Computed values

B-Ta2O5 (space group C2/c), Cl on O's site, on the 4e site with 2 Ta neighbours at a mean 1.91 Å, in the growth that favours it most, with chemical potentials relative to the elements of -2.05 eV for Cl and -4.21 eV for O
functional: r2SCAN with HSE06 band edges + a polaron self-interaction correction
remark: not converged with the cell's size; not checked against measurements
formation energy in the 0 charge state with the Fermi level at the valence band maximum: 1.78 eV